Computed values

[r2SCAN] (110) O₄TiV surface [C222₁], 13.8 Å film: mean nearest-neighbour distance = 1.814 angstrom, extent of the slab's atomic coordinates along the surface normal = 13.44 angstrom, shortest nearest-neighbor distance = 1.656 angstrom
[r2SCAN] (100) BaCoSi₂ surface [Pmmn], 9.7 Å film: mean nearest-neighbour distance = 2.532 angstrom, extent of the slab's atomic coordinates along the surface normal = 8.678 angstrom, shortest nearest-neighbor distance = 2.243 angstrom
[r2SCAN] (101) Ag₂Cu surface [P4/nmm], 8.2 Å film: mean nearest-neighbour distance = 2.632 angstrom, extent of the slab's atomic coordinates along the surface normal = 7.501 angstrom, shortest nearest-neighbor distance = 2.409 angstrom
[r2SCAN] (001) MgO₆V₂ surface [C2/c], 5.4 Å film: mean nearest-neighbour distance = 1.714 angstrom, extent of the slab's atomic coordinates along the surface normal = 5.584 angstrom, shortest nearest-neighbor distance = 1.585 angstrom
[r2SCAN] Au3Ag4 [Immm], (010) surface, 10.2 Å film: mean nearest-neighbour distance = 2.873 angstrom, extent of the slab's atomic coordinates along the surface normal = 8.182 angstrom, shortest nearest-neighbor distance = 2.860 angstrom
[r2SCAN] (110) AgHfInS₃ surface [Cmcm], 3.5 Å film: mean nearest-neighbour distance = 2.475 angstrom, extent of the slab's atomic coordinates along the surface normal = 2.499 angstrom, shortest nearest-neighbor distance = 2.395 angstrom
[PBEsol] (100) Al₄CoGd₂Ge₂ surface [I4/mmm], 4.1 Å film: mean nearest-neighbour distance = 2.578 angstrom, extent of the slab's atomic coordinates along the surface normal = 2.513 angstrom, shortest nearest-neighbor distance = 2.384 angstrom
[HSE06+D3] As₂STe₂ [R3̄m], freestanding sheet, 3 layers: mean nearest-neighbour distance = 2.733 angstrom, distance between the outermost atomic planes = 25.73 angstrom, average interlayer spacing = 9.698 angstrom
[HSE06+D3] AsO₃Sb [P2₁/c], freestanding sheet, 2 layers: mean nearest-neighbour distance = 1.821 angstrom, distance between the outermost atomic planes = 10.76 angstrom, average interlayer spacing = 6.670 angstrom
[r2SCAN] (101) RhSn₂ surface [I4/mcm], 4.2 Å film: mean nearest-neighbour distance = 2.684 angstrom, extent of the slab's atomic coordinates along the surface normal = 2.787 angstrom, shortest nearest-neighbor distance = 2.677 angstrom
[r2SCAN] HfNbTi2O8 [Cmmm], (010) surface, 10.0 Å film: mean nearest-neighbour distance = 1.931 angstrom, extent of the slab's atomic coordinates along the surface normal = 9.218 angstrom, shortest nearest-neighbor distance = 1.826 angstrom
[r2SCAN] (112̄0) Bi₂Sb₂Te₃ surface [R3̄m], 4.4 Å film: mean nearest-neighbour distance = 2.899 angstrom, extent of the slab's atomic coordinates along the surface normal = 2.437 angstrom, shortest nearest-neighbor distance = 2.854 angstrom
[r2SCAN] (100) Ag₂NiZn₅ surface [I4/mmm], 10.0 Å film: mean nearest-neighbour distance = 2.526 angstrom, extent of the slab's atomic coordinates along the surface normal = 9.203 angstrom, shortest nearest-neighbor distance = 2.381 angstrom
[r2SCAN] (101̄0) Ir₂La₃PtSn₃ surface [P6̄2m], 6.5 Å film: mean nearest-neighbour distance = 2.811 angstrom, extent of the slab's atomic coordinates along the surface normal = 5.232 angstrom, shortest nearest-neighbor distance = 2.673 angstrom
[r2SCAN] (101̄1) Ca₄Se₃ surface [R3̄m], 10.6 Å film: mean nearest-neighbour distance = 2.823 angstrom, shortest nearest-neighbor distance = 2.700 angstrom
[HSE06] (110) AuC₂Cs surface [P4/mmm], 6.7 Å film: mean nearest-neighbour distance = 1.952 angstrom, extent of the slab's atomic coordinates along the surface normal = 3.297 angstrom, shortest nearest-neighbor distance = 1.236 angstrom
[r2SCAN] (110) Hf₄ScZn₅ surface [P4/mmm], 4.6 Å film: mean nearest-neighbour distance = 2.763 angstrom, extent of the slab's atomic coordinates along the surface normal = 2.640 angstrom, shortest nearest-neighbor distance = 2.733 angstrom
[r2SCAN] (112̄0) Al₂C surface [P3̄m1], 6.2 Å film: mean nearest-neighbour distance = 1.996 angstrom, extent of the slab's atomic coordinates along the surface normal = 4.501 angstrom, shortest nearest-neighbor distance = 1.961 angstrom
[r2SCAN] (001) AlLa₃Mg surface [Cmcm], 5.4 Å film: mean nearest-neighbour distance = 3.180 angstrom, extent of the slab's atomic coordinates along the surface normal = 2.977 angstrom, shortest nearest-neighbor distance = 2.857 angstrom
[PBEsol] (101̄0) CInTiV surface [P6₃mc], 13.2 Å film: mean nearest-neighbour distance = 2.219 angstrom, extent of the slab's atomic coordinates along the surface normal = 13.94 angstrom, shortest nearest-neighbor distance = 1.952 angstrom
[HSE06] (010) Al₅P₄Sb surface [Cm], 7.9 Å film: mean nearest-neighbour distance = 2.362 angstrom, extent of the slab's atomic coordinates along the surface normal = 6.990 angstrom, shortest nearest-neighbor distance = 2.311 angstrom
[PBEsol] SnTiZr, (001)-cut slab, about 8 Å thick (on the ordered crystal's own axes), with Si for the outermost Sn: mean nearest-neighbour distance = 2.747 angstrom, distance between the outermost atomic planes = 4.610 angstrom, separation between a replacement atom and the closest atom in the rest of the thin film = 2.704 angstrom
[HSE06] Sr2Zr3O8 [C2/m], (110) surface, 11.2 Å film: mean nearest-neighbour distance = 2.078 angstrom, extent of the slab's atomic coordinates along the surface normal = 9.798 angstrom, shortest nearest-neighbor distance = 1.863 angstrom
[r2SCAN] (100) NiTa₈ surface [I4/mmm], 9.5 Å film: mean nearest-neighbour distance = 2.703 angstrom, extent of the slab's atomic coordinates along the surface normal = 7.759 angstrom, shortest nearest-neighbor distance = 2.595 angstrom